Calculated properties

According to DFT-PBEsol, In4YAs3N8 (P3m1, No. 156) has a density of electronic states g(E) within roughly 0.4 eV on either side of the Fermi level of 0.107 states/eV per atom.